Simulation summary

At the DFT (r2SCAN) level, hafnium germanide (Hf₂Ge) (I4/mcm) shows a volume-specific absorption cross-section σ_abs/V of a small sphere in H₂O (400–700 nm) of 13 μm²/μm³ and a volume-specific absorption cross-section σ_abs/V of a small sphere in H₂O (700–1350 nm) of 5.5 μm²/μm³.
At the DFT (r2SCAN) level, the Ba-Sr-Pd compound BaSrPd (Imma) shows a volume-specific absorption cross-section σ_abs/V of a small sphere in H₂O (400–700 nm) of 39 μm²/μm³ and a volume-specific absorption cross-section σ_abs/V of a small sphere in H₂O (700–1350 nm) of 9.0 μm²/μm³.
At the DFT (r2SCAN) level, the Sr-Pt-Sn compound SrPt₂Sn₂ (C2/m) shows a volume-specific absorption cross-section σ_abs/V of a small sphere in H₂O (400–700 nm) of 24 μm²/μm³ and a volume-specific absorption cross-section σ_abs/V of a small sphere in H₂O (700–1350 nm) of 6.5 μm²/μm³.
At the DFT (r2SCAN) level, the Ca-Y-Cu-Al compound CaY₂Cu₂Al₇ (R3̄m) shows a volume-specific absorption cross-section σ_abs/V of a small sphere in H₂O (400–700 nm) of 13 μm²/μm³ and a volume-specific absorption cross-section σ_abs/V of a small sphere in H₂O (700–1350 nm) of 4.4 μm²/μm³.
At the DFT (r2SCAN) level, Cu2Al (Cmcm) shows a volume-specific absorption cross-section σ_abs/V of a small sphere in H₂O (400–700 nm) of 19 μm²/μm³ and a volume-specific absorption cross-section σ_abs/V of a small sphere in H₂O (700–1350 nm) of 2.8 μm²/μm³.
At the r2SCAN+rVV10 level, BaAsN (C2/m) shows a volume-specific absorption cross-section σ_abs/V of a small sphere in H₂O (400–700 nm) of 11 μm²/μm³ and a volume-specific absorption cross-section σ_abs/V of a small sphere in H₂O (700–1350 nm) of 6.0 μm²/μm³.
According to DFT (r2SCAN), MgPtSn2 (P21/m) has a volume-specific absorption cross-section σ_abs/V of a small sphere in H₂O (400–700 nm) of 12 μm²/μm³ and a volume-specific absorption cross-section σ_abs/V of a small sphere in H₂O (700–1350 nm) of 3.9 μm²/μm³.
According to DFT (r2SCAN), CaThGa3 (Cmcm) has a volume-specific absorption cross-section σ_abs/V of a small sphere in H₂O (400–700 nm) of 16 μm²/μm³ and a volume-specific absorption cross-section σ_abs/V of a small sphere in H₂O (700–1350 nm) of 4.8 μm²/μm³.
According to DFT (r2SCAN), gold tin antimonide (Au₆Sn₂Sb) (C2/m) has a volume-specific absorption cross-section σ_abs/V of a small sphere in H₂O (400–700 nm) of 12 μm²/μm³ and a volume-specific absorption cross-section σ_abs/V of a small sphere in H₂O (700–1350 nm) of 2.7 μm²/μm³.
According to DFT (r2SCAN), the Y-Hf-Cu compound YHfCu₁₀ (Pmmm) has a volume-specific absorption cross-section σ_abs/V of a small sphere in H₂O (400–700 nm) of 24 μm²/μm³ and a volume-specific absorption cross-section σ_abs/V of a small sphere in H₂O (700–1350 nm) of 3.7 μm²/μm³.
According to DFT (r2SCAN), the V-Ru-In compound V₄Ru₅In (P4/mmm) has a volume-specific absorption cross-section σ_abs/V of a small sphere in H₂O (400–700 nm) of 7.2 μm²/μm³ and a volume-specific absorption cross-section σ_abs/V of a small sphere in H₂O (700–1350 nm) of 2.9 μm²/μm³.
According to DFT (r2SCAN), YScMgGa (F-43m) has a volume-specific absorption cross-section σ_abs/V of a small sphere in H₂O (400–700 nm) of 14 μm²/μm³ and a volume-specific absorption cross-section σ_abs/V of a small sphere in H₂O (700–1350 nm) of 3.9 μm²/μm³.
At the DFT (r2SCAN) level, Sr3Pt4As4 (Pmmm) shows a volume-specific absorption cross-section σ_abs/V of a small sphere in H₂O (400–700 nm) of 18 μm²/μm³ and a volume-specific absorption cross-section σ_abs/V of a small sphere in H₂O (700–1350 nm) of 8.3 μm²/μm³.
According to DFT (r2SCAN), the Mg-In-Sn compound Mg₃In₄Sn₄ (C2/m) has a volume-specific absorption cross-section σ_abs/V of a small sphere in H₂O (400–700 nm) of 8.0 μm²/μm³ and a volume-specific absorption cross-section σ_abs/V of a small sphere in H₂O (700–1350 nm) of 1.7 μm²/μm³.
According to DFT (r2SCAN), Ba2Rh4InSn3 (P-4m2) has a volume-specific absorption cross-section σ_abs/V of a small sphere in H₂O (400–700 nm) of 26 μm²/μm³ and a volume-specific absorption cross-section σ_abs/V of a small sphere in H₂O (700–1350 nm) of 6.4 μm²/μm³.
At the DFT (r2SCAN) level, the Hf-Nb-Al compound HfNbAl (Imma) shows a volume-specific absorption cross-section σ_abs/V of a small sphere in H₂O (400–700 nm) of 15 μm²/μm³ and a volume-specific absorption cross-section σ_abs/V of a small sphere in H₂O (700–1350 nm) of 4.6 μm²/μm³.
At the DFT (r2SCAN) level, MgZrAl (P-62m) shows a volume-specific absorption cross-section σ_abs/V of a small sphere in H₂O (400–700 nm) of 16 μm²/μm³ and a volume-specific absorption cross-section σ_abs/V of a small sphere in H₂O (700–1350 nm) of 4.6 μm²/μm³.
At the DFT (r2SCAN) level, the Ni-Au-In compound NiAu₅In₄ (C2/m) shows a volume-specific absorption cross-section σ_abs/V of a small sphere in H₂O (400–700 nm) of 16 μm²/μm³ and a volume-specific absorption cross-section σ_abs/V of a small sphere in H₂O (700–1350 nm) of 3.4 μm²/μm³.
At the DFT (r2SCAN) level, the La-Rh-In compound La₅RhIn₂ (Pbam) shows a volume-specific absorption cross-section σ_abs/V of a small sphere in H₂O (400–700 nm) of 20 μm²/μm³ and a volume-specific absorption cross-section σ_abs/V of a small sphere in H₂O (700–1350 nm) of 6.0 μm²/μm³.
According to DFT (r2SCAN), the Pd-Ag-Zn compound PdAgZn₂ (P2/m) has a volume-specific absorption cross-section σ_abs/V of a small sphere in H₂O (400–700 nm) of 33 μm²/μm³ and a volume-specific absorption cross-section σ_abs/V of a small sphere in H₂O (700–1350 nm) of 1.4 μm²/μm³.
According to DFT (r2SCAN), the La-Ni-Ga compound La₃Ni₂Ga₇ (R3̄m) has a volume-specific absorption cross-section σ_abs/V of a small sphere in H₂O (400–700 nm) of 14 μm²/μm³ and a volume-specific absorption cross-section σ_abs/V of a small sphere in H₂O (700–1350 nm) of 4.6 μm²/μm³.
According to DFT (r2SCAN), palladium boride (Pd₄B) (C2/c) has a volume-specific absorption cross-section σ_abs/V of a small sphere in H₂O (400–700 nm) of 22 μm²/μm³ and a volume-specific absorption cross-section σ_abs/V of a small sphere in H₂O (700–1350 nm) of 5.0 μm²/μm³.
At the DFT (r2SCAN) level, hafnium zinc arsenide (Hf₆ZnAs₂) (P6̄2m) shows a volume-specific absorption cross-section σ_abs/V of a small sphere in H₂O (400–700 nm) of 14 μm²/μm³ and a volume-specific absorption cross-section σ_abs/V of a small sphere in H₂O (700–1350 nm) of 4.1 μm²/μm³.
At the DFT (r2SCAN) level, the La-Pt-Au compound LaPt₂Au₃ (P6/mmm) shows a volume-specific absorption cross-section σ_abs/V of a small sphere in H₂O (400–700 nm) of 18 μm²/μm³ and a volume-specific absorption cross-section σ_abs/V of a small sphere in H₂O (700–1350 nm) of 4.2 μm²/μm³.
According to DFT (r2SCAN), the Zr-Zn-Ga compound Zr₂ZnGa₂ (C2/m) has a volume-specific absorption cross-section σ_abs/V of a small sphere in H₂O (400–700 nm) of 14 μm²/μm³ and a volume-specific absorption cross-section σ_abs/V of a small sphere in H₂O (700–1350 nm) of 6.1 μm²/μm³.
At the DFT (r2SCAN) level, the Ag-Au compound Ag₅Au (Cmmm) shows a volume-specific absorption cross-section σ_abs/V of a small sphere in H₂O (400–700 nm) of 52 μm²/μm³ and a volume-specific absorption cross-section σ_abs/V of a small sphere in H₂O (700–1350 nm) of 0.53 μm²/μm³.
According to DFT (r2SCAN), TiTaSi₂Sb₂ (P4mm) has a volume-specific absorption cross-section σ_abs/V of a small sphere in H₂O (400–700 nm) of 7.1 μm²/μm³ and a volume-specific absorption cross-section σ_abs/V of a small sphere in H₂O (700–1350 nm) of 3.9 μm²/μm³.
According to DFT (r2SCAN), zirconium cobalt aluminum germanide (Zr₃CoAl₃Ge₂) (P6̄2m) has a volume-specific absorption cross-section σ_abs/V of a small sphere in H₂O (400–700 nm) of 11 μm²/μm³ and a volume-specific absorption cross-section σ_abs/V of a small sphere in H₂O (700–1350 nm) of 3.7 μm²/μm³.
According to r2SCAN+rVV10, PtSiBi (R3̄m) has a volume-specific absorption cross-section σ_abs/V of a small sphere in H₂O (400–700 nm) of 15 μm²/μm³ and a volume-specific absorption cross-section σ_abs/V of a small sphere in H₂O (700–1350 nm) of 5.4 μm²/μm³.
At the DFT (r2SCAN) level, hafnium nickel germanide (Hf₄NiGe) (I422) shows a volume-specific absorption cross-section σ_abs/V of a small sphere in H₂O (400–700 nm) of 18 μm²/μm³ and a volume-specific absorption cross-section σ_abs/V of a small sphere in H₂O (700–1350 nm) of 4.8 μm²/μm³.
According to DFT (r2SCAN), the Ta-Nb-Mo compound TaNb₂Mo (F4̄3m) has a volume-specific absorption cross-section σ_abs/V of a small sphere in H₂O (400–700 nm) of 12 μm²/μm³ and a volume-specific absorption cross-section σ_abs/V of a small sphere in H₂O (700–1350 nm) of 4.4 μm²/μm³.
At the DFT (r2SCAN) level, the Mo-Zn-Al compound MoZnAl₂ (I4/mmm) shows a volume-specific absorption cross-section σ_abs/V of a small sphere in H₂O (400–700 nm) of 5.4 μm²/μm³ and a volume-specific absorption cross-section σ_abs/V of a small sphere in H₂O (700–1350 nm) of 2.0 μm²/μm³.